{"formula": "CsLiTeBr4Cl2", "sg": "C2", "xc": "r2SCAN meta-GGA", "theoretical smallest direct gap [eV]": 2.984}
{"formula": "Cu6V2S4TeSe3", "sg": "Cm", "case": "+1% biaxial strain in the (001) plane, other dimensions held", "xc": "DFT (PBEsol)", "theoretical smallest direct gap [eV]": 0.860}
{"formula": "rhombohedral CdBi₂S₄", "sg": "R3̄m, No. 166", "xc": "DFT-LDA", "theoretical smallest direct gap [eV]": 0.472}
{"formula": "corundum-type Mg₄Ta₂O₉", "sg": "P3̄c1, No. 165", "case": "biaxially strained by -0.75% in the (0001) plane", "xc": "B3LYP", "theoretical smallest direct gap [eV]": 6.346}
{"formula": "tetragonal BaCu₂O₂", "sg": "I4₁/amd, No. 141", "xc": "GLLB-SC", "theoretical smallest direct gap [eV]": 3.531}
{"formula": "triclinic C₇H₆FN₃O₄S₂", "sg": "P1, No. 1", "xc": "rVV10", "remark": "doubtful: the cell isn't fully relaxed", "theoretical smallest direct gap [eV]": 3.428}
{"formula": "cubic NaBaTiBiO₆", "sg": "F4̄3m, No. 216", "case": "biaxially strained by -0.5% in the (001) plane", "xc": "HSE06 hybrid DFT", "remark": "doubtful: two programs disagree under PBEsol", "theoretical smallest direct gap [eV]": 2.431}
{"formula": "rhombohedral ZnInPSe", "sg": "R3m, No. 160", "xc": "HSE06 hybrid DFT", "theoretical smallest direct gap [eV]": 1.722, "hole mass (harmonic mean over directions) [m_e]": 0.238}